- vapor-phase conversion of Ir(CH2CHCH2)(CO)3 and Si2H6 into IrH(CO)3 and CH2CHCH2SiH2SiH3 by exchange of ligands: PW6B95-D3(BJ)//ωB97X-D3(BJ) (remark: not checked against measurements) ΔrH(298 K) 9.6 kJ mol⁻¹
- Si–H bond oxidation by peracetic acid (PAA) in water for the Si(GeH3)(SiH3)(OH)-H cluster model of SiGe, microsolvated by 3 additional H2O, c(etchant) = 1 mol/L, oxidation in multiple steps: r2SCAN-D4/SMD//B3LYP-D4 (remark: this method missed its lab check; in ωB97M-V/SMD it lies below a neighboring minimum, so is no barrier from that side) Gibbs activation energy ΔG‡ of TS1 measured from the separate reactants (2 H transfers with formation of the Si-O bond, 25 °C) 57.2 kJ mol⁻¹, Gibbs free energy of TS2 (2 H transfers) relative to the separated reactants at 25 °C 57.9 kJ mol⁻¹
- SiC (carborundum) (F-43m), twin lamella with a thickness of 3d (d = interplanar spacing) on (111), both interfaces combined, period 53 Å: TASK on r2SCAN geometries (remark: not checked against measurements) calculated band gap of the unfaulted crystal 1.994 eV
- non-crystalline In–Ga–Zn oxide with [In]:[Ga]:[Zn] = 5:1:3, Zn atom (bonded to 4 O at 1.86 to 2.32 Å), melt-quench model no. 1, without defects: HSE06 on r2SCAN geometries (remark: such values missed their lab check; a learned potential made the glass; the sign means little, as η is near 1) ⁶⁷Zn C_Q -43.8 MHz
- P(CH3)3/θ-CuAl2(001), Al-terminated surface, simulation cell of 1.46 nm² in the surface plane: rev-vdW-DF2 electron work function at a surface coverage of 2.7 nm⁻² 2.05 eV, average QTAIM (Bader) charge per adsorbate at 2.7 nm⁻² -0.18 e
- F on O's site in amorphous InGaZnO4 of low density (4.75 g/cm³), at an O site originally bonded to In at 2.11 Å, In at 2.14 Å, In at 2.26 Å: HSE06 (relaxed in HSE06) (remark: a learned potential made the glass; not checked against measurements; one site in one model) energy of reaction of ½F2 with the oxygen vacancy of charge 0 to give a filled site of charge +1 (Fermi level at the bottom of the conduction band, negative if energetically favourable) -4.07 eV, energy of reaction of ½F2 with the oxygen vacancy of charge +2 to give a filled site of charge +1 (Fermi level at the bottom of the conduction band, negative if energetically favourable) -5.19 eV
- reaction Nb(CH3O)5(g) + 4 SiH3Cl(g) → NbSi2(s) + 2 SiCl2(g) + 5 CO(g) + 27/2 H2(g): ωB97M-V with measured sublimation enthalpies and rev-vdW-DF2's formation energy of the solid (remark: this method missed its lab check) change in enthalpy on reaction, ΔH, at 298 K 8.46 eV
- h-BN-like GaN with 16.7% Yb substitution on the cation sublattice, layers constrained to be planar, fully relaxed, single Ga40Yb8N48 SQS: r2SCAN+rVV10 (remark: not checked against measurements) unit-cell dimension a 3.409 Å, unit-cell dimension along the c axis 4.696 Å